DFT results

With r2SCAN meta-GGA, we obtain for an O atom (bonded to 2 In and 1 Ga; 3.11 Å from the defect) at an O vacancy (charge 0; the missing O was bonded to 3 In and 1 Zn; nearest metals Zn at 1.6 Å, In at 2.0 Å, In at 2.3 Å, In at 2.5 Å and Zn at 3.0 Å) in InGaZnO4 (amorphous) (remark: such values missed their lab check; a learned potential made the glass) a quadrupole coupling C_Q of ¹⁷O of 4.53 MHz and a field-gradient asymmetry η of 0.51. Calculations on an O atom (bonded to 1 In and 3 Zn at 1.95 to 2.19 Å) in indium zinc oxide (amorphous, 1 In per 3 Zn) (defect-free, quenched sample 1) with r²SCAN with semicore states (remark: such values missed their lab check; a learned potential made the glass) yield a quadrupole coupling C_Q of ¹⁷O of 3.13 MHz. With HSE06 on r²SCAN geometries, we obtain for an O atom (bonded to 2 In and 1 Ga; 2.58 Å from the defect) at an O vacancy holding one H (charge -1; as H on metal; the missing O was bonded to 3 In; nearest metals In at 1.5 Å, In at 2.2 Å, Ga at 2.5 Å, In at 2.7 Å and In at 3.5 Å) in a-In–Ga–Zn–O with cation ratio In:Ga:Zn = 3:1:2 (remark: such values missed their lab check; a learned potential made the glass; it may ionize in a larger cell; metals trap two of the electrons, and in HSE06 such forms are almost never as stable as charge +1; includes a lasting rearrangement of the glass) a quadrupole coupling C_Q of ¹⁷O of 6.47 MHz. With LAK on r²SCAN geometries, we obtain for an O atom (bonded to 2 In and 2 Zn at 2.08 to 2.22 Å) in a-In–Ga–Zn–O with cation ratio In:Ga:Zn = 2:1:1 (defect-free, quenched sample 2) (remark: such values missed their lab check; a learned potential made the glass) a quadrupole coupling C_Q of ¹⁷O of 1.91 MHz. With LAK on r²SCAN geometries, we obtain for an O atom (bonded to 3 In; to 3 In and 1 Zn without the defect; 2.67 Å from the defect) at interstitial H (charge -1; as H on metal; nearest metals In at 1.9 Å, In at 2.0 Å, In at 2.7 Å, In at 2.9 Å and In at 3.4 Å) in amorphous In-Zn oxide (In:Zn = 5:1) (remark: such values missed their lab check; a learned potential made the glass; usually not the lowest form at this charge; includes a lasting rearrangement of the glass; the sign means little, as η is near 1) a quadrupole coupling C_Q of ¹⁷O of -3.94 MHz. With HSE06 on r²SCAN geometries, we obtain for an O atom (bonded to 3 In and 1 Ga at 1.85 to 2.54 Å) in a-In–Ga–Zn–O with cation ratio In:Ga:Zn = 4:1:1 (defect-free, quenched sample 1) (remark: such values missed their lab check; a learned potential made the glass) a quadrupole coupling C_Q of ¹⁷O of -2.30 MHz. Calculations on an O atom (bonded to 1 In, 1 Ga and 1 Zn at 1.81 to 2.05 Å) in a-In–Ga–Zn–O with cation ratio In:Ga:Zn = 3:1:1 (defect-free, quenched sample 2) with r2SCAN meta-GGA (remark: such values missed their lab check; a learned potential made the glass) yield a quadrupole coupling C_Q of ¹⁷O of 4.04 MHz and a field-gradient asymmetry η of 0.57. With LAK on r²SCAN geometries, we obtain for an O atom (bonded to 2 In and 2 Zn; 2.75 Å from the defect) at interstitial H (charge -1; as a hydroxyl; nearest metals Zn at 2.5 Å, In at 2.6 Å, Ga at 2.6 Å, Zn at 2.6 Å and Zn at 2.7 Å) in a-In–Ga–Zn–O with cation ratio In:Ga:Zn = 2:1:2 (remark: such values missed their lab check; a learned potential made the glass; it may ionize in a larger cell; metals trap two of the electrons, and in HSE06 such forms are almost never as stable as charge +1) a quadrupole coupling C_Q of ¹⁷O of 2.14 MHz.